Calculated properties

Crystal; Symmetry; Method; Theoretical band gap E_g [eV]
BaSrCa2Si2O8; P-3; hybrid DFT (HSE06); 5.86
YSc(PO4)2; I-4m2; DD-r2SCANH with spin-orbit coupling; 7.98
BaLa₃MgAlO₈; Pmc2₁; hybrid DFT (HSE06); 4.43
SrY2Te4; P2/m; hybrid DFT (HSE06); 1.33